the short-circuited Pt/o-Hf0.5Zr0.5O2/Pt heterostructure (polar Pca2_1 phase, all layers (111)-oriented) (6 cation planes thick, ordered alloy, fcc Pt strained to fit the film, abrupt single-domain model, polarization counted from cubic fluorite, with 1/2 N added for each outermost cation at its top interface, polarized toward the top interface) was studied in RPBE on r2SCAN+rVV10 geometries (remark: not checked against measurements; an electrode reconstructed; an electrode reconstructed in the reference capacitor; includes any change in the interface's reconstruction), where its energy change from the stoichiometric interface (relative to N2 at 0 K, uncorrected) equals 1.04 eV per N added. a wurtzite AlN(0001) film sandwiched between Ti-terminated TiN(111) electrodes under short-circuit conditions (8 cation planes thick, rock-salt TiN strained to fit the film, abrupt single-domain model, with 2/3 N added for each outermost cation at its top interface, polarized away from the top interface) was studied in PBEsol on r2SCAN+rVV10 geometries (remark: not checked against measurements; an electrode reconstructed; includes any change in the interface's reconstruction), where its energy change from the stoichiometric interface (relative to N2 at 0 K, uncorrected) equals 0.15 eV per N added.